Computed values

RPBE run on orthorhombic WMoNi2P4 (Pmmn), slab: large (remark: +2.62 eV on another face) finished: carbon adsorption energy minus oxygen adsorption energy calculated with the RPBE functional = 2.39 eV
RPBE run on hexagonal NbNi3 (P6_3/mmc) (remark: +2.94 eV on another face) finished: carbon adsorption energy minus oxygen adsorption energy calculated with the RPBE functional = 3.15 eV